crystal; space group; case; functional; result
Cu4Zn3Ga2; R-3m; -; r2SCAN; "plasma energy in r2SCAN 8.04 eV; resistivity at 300 K of a square wire 8 nm wide in r2SCAN 17.1 μΩ cm; phonon-limited resistivity at 77 K by Ziman's formula in r2SCAN 1.31 μΩ cm; Drude lifetime of the electrons at 300 K in r2SCAN 10.8 fs; rise of the phonon-limited resistivity with temperature at 300 K in r2SCAN 0.352 % per K; ratio of the highest to the lowest resistivity by direction in r2SCAN 1.25"
quaternary Heusler VFeCoAl; F-43m; -; r²SCAN+DMFT at 600 K with a fixed double counting, paramagnetic, with an assumed rate for phonons; resistivity at 600 K by DMFT 143 μΩ cm
Sc5O5N; C2/m; -; r2SCAN; energy of formation -3.30 eV per atom
strontium iridium boride (SrIr4B4); P4_2/n, #86; (130) surface plane; r2SCAN; surface energy 1.54 J/m²
gold tin arsenide (Au3SnAs7); P2_1/m, #11; -; r2SCAN; energy of formation -0.05 eV per atom
intermetallic Fe5Co6Al; P-3m1, #164; -; r2SCAN; "width of the hyperbolic range of photon energy 0.00 eV; chroma C* 2; lightness L* 78.4; redness a* 0.00; yellowness b* 2; least plasma energy over polarisations 4.94 eV"
yttrium hafnium nitride (YHf3N4); R-3m, #166; (01-15) surface plane; r2SCAN; surface energy 1.86 J/m²
strontium aluminum germanide (Sr3Al2Ge4); C2/m, #12; (10-1) surface plane; r2SCAN; work function 2.46 eV
rubidium indium telluride (RbInTe2); I4/mcm, #140; -; r²SCAN+rVV10; "lattice thermal conductivity along a at 300 K by the Boltzmann equation in r2SCAN 1.01 W/(m K); lattice thermal conductivity along b at 300 K by the Boltzmann equation in r2SCAN 1.01 W/(m K); lattice thermal conductivity along c at 300 K by the Boltzmann equation in r2SCAN 2.37 W/(m K); free path beyond which half of the heat is carried at 300 K by the Boltzmann equation in r2SCAN 15.8 nm; mean lattice thermal conductivity with one isotope of each element at 300 K by the Boltzmann equation in r2SCAN 1.47 W/(m K); share of the heat-carrying phonons' scattering that is by four-phonon collisions at 300 K by the Boltzmann equation in r2SCAN 12.9 %"
calcium bismuth oxide (CaBiO3); P2_1/c, #14; (111) surface plane; r²SCAN+rVV10; surface energy 0.99 J/m²
Ag2InGaSe4; I-4; -; r²SCAN+rVV10; energy of formation -0.50 eV per atom
Al2Ge2O7; C2/c; -; r2SCAN; "lattice thermal conductivity along a at 300 K by the Boltzmann equation in r2SCAN 12.02 W/(m K); lattice thermal conductivity along b at 300 K by the Boltzmann equation in r2SCAN 12.14 W/(m K); lattice thermal conductivity along c at 300 K by the Boltzmann equation in r2SCAN 11.82 W/(m K); free path beyond which half of the heat is carried at 300 K by the Boltzmann equation in r2SCAN 118.1 nm; mean lattice thermal conductivity with one isotope of each element at 300 K by the Boltzmann equation in r2SCAN 12.22 W/(m K); share of the heat-carrying phonons' scattering that is by four-phonon collisions at 300 K by the Boltzmann equation in r2SCAN 10.0 %"
chalcopyrite BeSiAs2; I-42d, #122; -; r²SCAN, without spin-orbit coupling, over all directions; mean electron mass 0.34 electron masses
Y2CuSe; Cmcm; -; r2SCAN; net moment 0.00 μB per atom
Cu2WSe4; I-42m; -; a photodiode's simulation (drift-diffusion, with HSE06's gap and carriers and r²SCAN+rVV10's spectrum); bandwidth-efficiency product 0.00 GHz
La2Pt3Si; P21/m; -; isotropic Eliashberg theory in r²SCAN; superconducting temperature by isotropic Eliashberg theory in r2SCAN 2.1 K